First-principles data

With Boltzmann equation in r2SCAN+U, we obtain for MnGa2O4 [Fd-3m] (temperature: 300) an average phonon linewidth-to-frequency ratio at 300 K from the Boltzmann transport equation with r2SCAN+U of 1.80 % and a coherence fraction κC/κL at 300 K (r2SCAN+U, BTE) of 4.00 %.